{"compound": "orthorhombic TiWB₂", "space_group": "Amm2", "system": "neutral antisite W on the Ti sublattice (W_Ti), 28-atom supercell", "method": "optB88-vdW", "density of states within about 0.4 eV of the Fermi level [states/eV per atom]": 0.281}
{"compound": "epsilon-FeSi-type nickel monosilicide", "system": "Si-site Co (Co_Si), substitution level 1/16", "method": "DFT (LDA)", "density of states within about 0.4 eV of the Fermi level [states/eV per atom]": 0.367}
{"compound": "rhombohedral CoPd₅", "space_group": "R32", "system": "Co-site Ir (Ir_Co), substitution level 1/4", "method": "DFT-HSE06", "density of states within about 0.4 eV of the Fermi level [states/eV per atom]": 0.575, "spin polarisation near the Fermi level [%]": -52.03, "net spin moment of the cell [μB]": 15, "largest spin moment on one atom [μB]": 2.636}
{"compound": "trigonal Ru₃Ir", "space_group": "P3m1", "system": "Ir-site Pt (Pt_Ir) (site 2 of 3), 16.7% Pt-doped", "method": "vdW-DF-C09", "remark": "doubtful: differences from other cells or methods may come from unequal k-meshes, smearings or other settings", "density of states within about 0.4 eV of the Fermi level [states/eV per atom]": 0.892}
{"compound": "orthorhombic V₂Au", "space_group": "Fmmm", "method": "DFT-PBEsol", "density of states within about 0.4 eV of the Fermi level [states/eV per atom]": 0.869, "shear modulus (Hill average) [GPa]": 61.83, "Young's modulus (Hill average) [GPa]": 168.4, "Poisson's ratio (Hill average)": 0.362, "longitudinal speed of sound in a polycrystal [km/s]": 4.973, "transverse speed of sound in a polycrystal [km/s]": 2.313}
{"compound": "hexagonal Ti₅Ge₃", "space_group": "P6₃/mcm", "system": "Ge-site Al (Al_Ge), substitution level 1/12", "method": "MS0", "density of states within about 0.4 eV of the Fermi level [states/eV per atom]": 0.632}
{"compound": "orthorhombic Ge₃C₂", "space_group": "Imm2", "system": "neutral Ge vacancy (V_Ge) (next to 2 C), 30-atom supercell", "method": "HSE03", "density of states within about 0.4 eV of the Fermi level [states/eV per atom]": 0.127}
{"compound": "tetragonal MnCoPt₆", "space_group": "P4/mmm", "system": "neutral Co vacancy (V_Co), 32-atom supercell", "method": "r2SCAN+rVV10", "remark": "not the ground state", "density of states within about 0.4 eV of the Fermi level [states/eV per atom]": 0.791, "spin polarisation near the Fermi level [%]": -3.36, "largest spin moment on one atom [μB]": 4.188}